monoclinic HfO2 (P21/c), Y on Hf's site, charge 0, spin 1/2, about C1 symmetry, nucleus: Hf with 7 O at 2.05 to 2.25 Å, 3.52 Å from the atom with the most spin | DFT-HSE06 (remark: a lower, rearranged state exists; the isotropic part lacks core polarization) | ¹⁷⁷Hf Fermi contact hyperfine interaction: -2.36 MHz | b(¹⁷⁷Hf) in A∥ = a + 2b: -0.05 MHz
hafnium zirconate (HfZrO4) (#7), Fe replacing Hf, polar orthorhombic phase, Hf and Zr in alternate (001) planes, charge -1, spin 5/2, about C1 symmetry, nucleus: Hf with 7 O at 2.03 to 2.30 Å, 3.71 Å from the atom with the most spin | DD-PBE0 on HSE06 geometries (remark: hardly checked against measurements for such a metal; the isotropic part lacks core polarization) | ¹⁷⁷Hf Fermi contact hyperfine interaction: 1.53 MHz | b(¹⁷⁷Hf) in A∥ = a + 2b: 0.23 MHz